Computed values

Sr2Ca2Bi2S (No. 139)
functional: r²SCAN+rVV10
valence-band separation Ev1 − Ev2: 0.08 eV

Mg6Au2Al (No. 71)
functional: r2SCAN
Au–Al nearest-neighbor distance: 2.54 Å
Mg–Au nearest-neighbor distance: 2.66 Å
Mg–Al nearest-neighbor distance: 3.01 Å

Ca2Pd4Ge3As (No. 115)
functional: r2SCAN
formation enthalpy: -0.7 eV atom⁻¹

RbTlSnCl6 (P-31c)
functional: r²SCAN+rVV10
cell volume per atom: 32 Å³/atom

YPSe4 (No. 2)
functional: r²SCAN+rVV10
valence-band density-of-states effective mass: 2.9 m0
hole effective density of states (Nv) at 300 K: 1.2e+20 cm⁻³
valence-band separation Ev1 − Ev2: 0.08 eV

Rb2EuMgBi2 (No. 115)
functional: r²SCAN+rVV10
electron band mass: 0.41 m0

KTaV2O8 (No. 62)
functional: r²SCAN shifted to the HSE06 gap
energy at which direct absorption first reaches 1 per micrometre: 4.36 eV
calculated E_onset − Eg: 0.10 eV
energy at which direct absorption first reaches 10 per micrometre: 4.58 eV
α_dir(589 nm): 0.00 per μm
η_max of an ideal 0.5 μm thick solar cell (direct transitions only): 0.0 %

LiLa5Si4ON10 (No. 1)
functional: r2SCAN
hull distance: 0.0 meV/atom
cohesive energy Ec: 6.02 eV atom⁻¹
density ρ: 5.60 g/cm^3

InTe (P63/mmc)
functional: r²SCAN+rVV10
intraband plasma frequency: 4.79 eV
square root of the mean-square Fermi velocity: 9.19 ×10⁵ m/s
resistivity–mean free path product (ρλ): 20.4 ×10⁻¹⁶ Ω m²
lowest plasma frequency ωp: 4.13 eV
highest plasma frequency ωp in any direction: 5.91 eV
ρ × λ (best axis): 14.1 ×10⁻¹⁶ Ω m²

Sr3WO6 (No. 148)
functional: HSE06
calculated minimum direct band gap: 4.75 eV
calculated band gap including spin-orbit coupling: 4.70 eV
calculated direct gap Eg,dir with spin-orbit coupling included: 4.70 eV

BaCuP (No. 194)
functional: r2SCAN
interband part of Im ε(ω) at a photon energy of 0.5 eV: 0.30
interband part of Im ε(ω) at a photon energy of 0.75 eV: 0.01
interband part of Im ε(ω) at a photon energy of 1 eV: 0.04
interband part of Im ε(ω) at a photon energy of 1.25 eV: 0.43
interband part of Im ε(ω) at a photon energy of 1.5 eV: 5.8
interband part of Im ε(ω) at a photon energy of 2 eV: 16

SbTeSe4 (No. 10)
functional: r²SCAN+rVV10
remark: metallic, and in good metals electrons carry most of the heat
Pugh's ratio B/G: 2.30
vl: 3.03 km/s
transverse sound velocity: 1.59 km/s
average acoustic velocity: 1.78 km/s
Debye temperature: 176 K
minimum phonon thermal conductivity: 0.38 W/mK

PbAc2Br8 (No. 12)
functional: r²SCAN+rVV10
me*[010]: 0.57 m0
electron effective mass in a direction tilted 8 degrees from the perpendicular to the ab plane: 2.8 m0
electron mass 8° off the a-axis: 8.9 m0

Y3Mn4Ge4 (Immm)
functional: r2SCAN
average QTAIM charge of Y: 1.62 e
average QTAIM charge of Mn: 0.27 e
average QTAIM charge of Ge: -1.49 e

LaMgB (No. 63)
functional: r2SCAN
electric field gradient Vzz at La: 30.1 ×10²¹ V/m²
EFG asymmetry parameter η at the La site: 0.07
size of the La NMR quadrupolar coupling CQ: 150 MHz
highest NQR transition frequency for La: 32.1 MHz
electric field gradient Vzz at Mg: -0.36 ×10²¹ V/m²
EFG asymmetry parameter η at the Mg site: 0.52

ScCr2GeS6 (R3)
functional: r2SCAN
density of states at the Fermi level: 0.18 per eV per atom